Calculations on Ge substituting for Mo (Ge_{Mo}) in molybdenite (MoS2) (space group P63/mmc, #194) (sublattice concentration 1/8) with hybrid DFT (HSE06) yield a computed width of the largest electronic gap close to EF of 0.727 eV and a computed E_gap (HOMO-LUMO) of 0.000 eV.
Calculations on Zn substituting for Be (11-fold site) in Be4B (space group P4/nmm) (2.5% Zn) with DFT-PBEsol yield a density of electronic states g(E) within roughly 0.4 eV on either side of the Fermi level of 0.088 states/eV per atom.
Calculations on S substituting for Cl (S_{Cl}) (site 1 of 3) in CsAlCl4 (space group Pnma, #62) (sublattice concentration 1/32) with DFT-PBEsol yield a ΔE_sub of 2.94 eV.
With mBEEF, we obtain for HfZr3S6Se2 (space group Cm) (remark: doubtful: it includes the strain energy of another functional's geometry) a heat of formation of -1.64 eV per atom.
Calculations on Fe substituting for Zn (Fe_{Zn}) in ZnN6 (space group C2, #5) (sublattice concentration 1/4) with hybrid DFT (HSE06) (remark: doubtful) yield a computed width of the largest electronic gap close to EF of 3.602 eV.
Calculations on Nb4Co3Ni5 (space group Amm2, #38) with PET-OMat-S (machine-learned potential) yield a transverse sound velocity vt of the polycrystalline aggregate of 2.993 km/s and a θD from elastic constants of 425.2 K.
Calculations on the (110) surface of KSrRhH6 (space group F-43m) (8.1 Å film) with mBEEF yield an electron affinity χ of 1.83 eV.
Calculations on a (10-10) slab of RhPdAs (thickness ≈ 11 Å, indices referred to the ordered cell, Cu substituted for the outermost Pd) with DFT (r2SCAN) yield a workfunction of 4.66 eV.
With r²SCAN-L, we obtain for In substituting for Co (In_{Co}) in Co2AlSi2 (space group P-3m1, #164) (sublattice concentration 1/12) a density of electronic states g(E) within roughly 0.4 eV on either side of the Fermi level of 0.255 states/eV per atom.
Calculations on the (110) surface of Y5PdIn4 (space group P4/mmm) (5.0 Å film) with DFT (r2SCAN) yield an average distance from each atom to its closest neighbor of 3.075 Å, a geometric slab thickness excluding atomic radii of 3.154 Å and a minimum nearest-neighbour distance of 2.757 Å.
With HSE06@PBE, we obtain for the (10-10) surface plane of PbCdSe2 (space group P63mc, #186) (slab thickness = 3.7 Å) an ionization potential (IP) of 5.52 eV.
With hybrid DFT (HSE06), we obtain for Mo substituting for Nb in Zr3NbN4 (space group R-3m) (1 in 4) a density of electronic states g(E) within roughly 0.4 eV on either side of the Fermi level of 0.283 states/eV per atom.
With DFT-PBEsol, we obtain for Hf substituting for Ti (Hf_{Ti}) in ZrTi6Sb6 (space group P6/mmm, #191) (sublattice concentration 1/12) a density of electronic states g(E) within roughly 0.4 eV on either side of the Fermi level of 0.601 states/eV per atom.
Calculations on the (110) surface of RhGa4 (space group P-421c) (10.5 Å film) with BLYP yield a workfunction of 3.92 eV.
Calculations on the (10-10) surface plane of V2W (space group P-3m1, #164) (slab thickness = 11.0 Å) with r²SCAN+D3(BJ) yield a workfunction of 3.90 eV.
With MACE-MPA-0 (machine-learned potential), we obtain for Sr2Cu3S3O2 (space group Imm2, #44) a V/N of 17.8 Å3/atom.